First-principles data

MgAl2Se4 [I-4] | AFQMC on cohesion (against r2SCAN+rVV10) | AFQMC correction to the cohesive energy -0.07 eV atom⁻¹
MgZr(BO3)2 [P312] | AFQMC on cohesion (against r2SCAN) | AFQMC correction to the cohesive energy -0.01 eV atom⁻¹
ordered Mg0.75Zn0.25O [I4/mmm] | AFQMC on cohesion (against r2SCAN) | AFQMC correction to the cohesive energy -0.05 eV atom⁻¹
AlNaO8Se2 [C2/m] | AFQMC on cohesion (against r2SCAN) | AFQMC correction to the cohesive energy 0.00 eV atom⁻¹
yttrium oxide carbodiimide (Y2O2(CN2)) [Fmmm] | AFQMC on cohesion (against r2SCAN) | AFQMC correction to the cohesive energy 0.01 eV atom⁻¹
zinc-blende BP [F-43m] | AFQMC on cohesion (against r2SCAN) | AFQMC correction to the cohesive energy -0.01 eV atom⁻¹
Ba2BiO6Sb [R-3] | AFQMC on cohesion (against r2SCAN) | AFQMC correction to the cohesive energy 0.00 eV atom⁻¹
cadmium diarsenide (CdAs2) [I4122] | AFQMC on cohesion (against r2SCAN+rVV10) | AFQMC correction to the cohesive energy -0.21 eV atom⁻¹